DFT results

According to GGA-PBEsol, the band of the symmetric Hf-N stretch of N bonded to two C and Hf (mixed with the rock of CH3 bonded to N; one mode per cell) at the reacting site after the step Ge-H* + Hf(NMe2)4 → Ge-Hf(NMe2)3* + HNMe2 on H-saturated Ge(100)-2×1 (two H per dimer, one on each Ge) (lateral cell size 1.3 nm²) (remark: the product may have lower forms) has a mean bond distance of the stretching bonds of 2.004 angstrom. According to rev-vdW-DF2, an ordered monolayer of the thiol C12H26S (R-SH → RS* + ½ H2, R = dodecyl) on clean Cu(100) single-crystal surface (molecular coverage 3.94 nm⁻², 1 per periodic cell) (remark: not checked against measurements) has a substrate work function before coating of 4.82 eV.